Calculated properties

Cu2SiS3(010) surface [Fdd2], 11.0 Å thick film by SG4 (remark: doubtful: it includes the strain energy of another functional's geometry) -> γ_surf 0.44 J/m2
CrB-type zirconium monosilicide(100) surface, 5.6 Å thick film by AM05 (remark: doubtful: it includes the strain energy of another functional's geometry) -> γ_surf 2.57 J/m2
Ir2SrSi2(100) surface [I4/mmm], 16.4 Å thick film by HSE12 (remark: doubtful: it includes the strain energy of another functional's geometry) -> γ_surf 1.84 J/m2
ZnW2Ti3(110) surface [P4/mmm], 4.5 Å thick film by HSE06 (remark: doubtful: it includes the strain energy of another functional's geometry) -> γ_surf 2.46 J/m2
TiRb2Cl4Br2(100) surface [I4/mmm], 10.7 Å thick film by PBEsol -> γ_surf 0.09 J/m2
Al3Cr(0001) surface [P63/mmc], 4.5 Å thick film by r²SCAN (remark: doubtful) -> γ_surf 1.10 J/m2
IrPdTe3(110) surface [Cmc21], 8.0 Å thick film by LDA (remark: doubtful: it includes the strain energy of another functional's geometry) -> γ_surf 1.01 J/m2
FeLa(11-20) surface [R-3m], 5.9 Å thick film by MACE-MPA-0 (machine-learned potential) -> γ_surf 1.00 J/m2
CaMg2PBi(11-20) surface [P3m1], 4.5 Å thick film by PBEsol -> γ_surf 0.61 J/m2
SrNiCuSi [P-6m2], (11-20) surface, 4.0 Å film by PET-OMat-S (machine-learned potential) -> γ_surf 1.00 J/m2
hcp elemental tin(10-10) surface [P63/mmc], 11.7 Å thick film by HSE06 (remark: doubtful: it includes the strain energy of another functional's geometry) -> γ_surf 0.37 J/m2; vs measured: Sn (I41/amd): mean surface energy = 0.68 J/m² (polycrystal)
NiCa2C2(010) surface [P-3m1], 4.4 Å thick film by PBEsol -> γ_surf 0.67 J/m2
ZrSc2O(100) surface [Cmmm], 9.5 Å thick film by MACE-MPA-0 (machine-learned potential) -> γ_surf 1.16 J/m2
Rh3Ru4(0001) surface [P63/m], 6.4 Å thick film by r²SCAN -> γ_surf 2.63 J/m2
Cu2Ag7(100) surface [C2/m], 4.3 Å thick film by HSE12s (remark: doubtful: it includes the strain energy of another functional's geometry) -> γ_surf 0.93 J/m2
CuAgF3(001) surface [Pnma], 11.0 Å thick film by PBEsol -> γ_surf 0.29 J/m2
Nb3TiCN3(11-20) surface [R3m], 4.6 Å thick film by r²SCAN (remark: doubtful: it includes the strain energy of another functional's geometry) -> γ_surf 2.79 J/m2
TaFe4Al3 [P4/mmm], (110) surface, 8.3 Å film by r²SCAN -> γ_surf 1.72 J/m2
HfTi2N [Cmmm], (100) surface, 4.6 Å film by r2SCAN+SOC -> γ_surf 2.06 J/m2
Sc3SbSe2(010) surface [C2/c], 11.7 Å thick film by MACE-MPA-0 (machine-learned potential) -> γ_surf 0.74 J/m2
CoZr3Si2(001) surface [Pnma], 10.3 Å thick film by HSE06 (remark: doubtful: it includes the strain energy of another functional's geometry) -> γ_surf 1.97 J/m2
SnPd2BaSb(100) surface [P4/nmm], 7.0 Å thick film by PET-MAD-S 1.6 (machine-learned potential) -> γ_surf 0.78 J/m2
HfLaAs2(10-10) surface [R-3m], 9.2 Å thick film by r²SCAN -> γ_surf 1.52 J/m2
ZnPd4Sc5(101) surface [P4/mmm], 9.6 Å thick film by HSE06 (remark: doubtful: it includes the strain energy of another functional's geometry) -> γ_surf 1.62 J/m2
alpha-cristobalite SiO2 [P41212], (001) surface, 5.3 Å film by r2SCAN+rVV10 (remark: doubtful: it includes the strain energy of another functional's geometry) -> γ_surf 2.22 J/m2; vs measured: SiO2 (amorphous): mean surface energy = 0.259 J/m² (296 K, surface in air, HF solution calorimetry)
Ni3Co4(0001) surface [P63/m], 5.9 Å thick film by HSEsol (remark: doubtful: it includes the strain energy of another functional's geometry) -> γ_surf 1.93 J/m2
Au2MgCa(10-10) surface [R-3m], 9.4 Å thick film by PET-MAD-S 1.6 (machine-learned potential) -> γ_surf 0.91 J/m2
Zr2HfCN2(110) surface [I4/mmm], 11.4 Å thick film by HSE06 (remark: doubtful: it includes the strain energy of another functional's geometry) -> γ_surf 1.66 J/m2
Fe4Mn(0001) surface [R-3m], 12.1 Å thick film by PBEsol -> γ_surf 3.21 J/m2
MnPd2Ga [I4/mmm], (100) surface, 7.9 Å film by vdW-DF2 (remark: doubtful: it includes the strain energy of another functional's geometry) -> γ_surf 0.87 J/m2
IrRuLa4(100) surface [Cmmm], 14.1 Å thick film by r²SCAN -> γ_surf 0.72 J/m2
Ca2RaSb2(10-11) surface [P-3m1], 11.9 Å thick film by HISS+SOC (remark: doubtful: it includes the strain energy of another functional's geometry) -> γ_surf 0.39 J/m2